Within DFT (LDA), ordered TaW0.5Mo0.5Se4 [P3m1, no. 156] (+3% biaxial strain in the (0001) plane, other dimensions held) (remark: doubtful) is found to have a density of states within about 0.4 eV of the Fermi level of 0.361 states/eV per atom.

Hf2Al3C4 [P6_3/mmc, no. 194] was studied in DFT (PBEsol), where its density of states within about 0.4 eV of the Fermi level equals 0.100 states/eV per atom.

ordered Zr0.25Hf0.5Ti0.25Se2 [C222, no. 21] was studied in TPSS, where its density of states within about 0.4 eV of the Fermi level equals 0.196 states/eV per atom.

Within DFT (r2SCAN), AsTaO2Se2 [Cmmm] is found to have a density of states within about 0.4 eV of the Fermi level of 0.106 states/eV per atom.

ordered NbW0.5Mo0.5Se4 [Pmm2, no. 25] was studied in GFN1-xTB (tight binding), where its density of states within about 0.4 eV of the Fermi level equals 0.603 states/eV per atom.

Within DFT (PBEsol), PdNi6In5 [Imm2, no. 44] (+1% biaxial strain in the (001) plane) is found to have a density of states within about 0.4 eV of the Fermi level of 0.615 states/eV per atom, an energy relative to the unstrained cell of 1.951 meV/atom and a mean in-plane stress, positive in tension of 1.973 GPa.

WSTe [Pm, no. 6] (-3% uniaxial strain along [010], other dimensions held) was studied in PBE+D3(BJ), where its density of states within about 0.4 eV of the Fermi level equals 0.326 states/eV per atom, its energy relative to the unstrained cell equals 10.23 meV/atom and its uniaxial stress, positive in tension equals -5.013 GPa.

Within DFT (PBEsol), ordered CdSe0.5Te0.5 [Cm, no. 8] is found to have a density of states within about 0.4 eV of the Fermi level of 0.299 states/eV per atom.

Within r2SCAN+rVV10, NbSeTe [P3m1, no. 156] is found to have a density of states within about 0.4 eV of the Fermi level of 0.715 states/eV per atom.

ZrTi2W3N6 [P3m1, no. 156] was studied in rev-vdW-DF2, where its density of states within about 0.4 eV of the Fermi level equals 0.403 states/eV per atom.

CsSe2O6 [Fd-3m, no. 227] was studied in DFT (LDA), where its density of states within about 0.4 eV of the Fermi level equals 0.071 states/eV per atom.

tetragonal bilayer strontium ruthenate was studied in rev-vdW-DF2, where its density of states within about 0.4 eV of the Fermi level equals 0.441 states/eV per atom, its spin polarisation near the Fermi level equals -21.55 % and its largest spin moment on one atom equals 1.318 μB.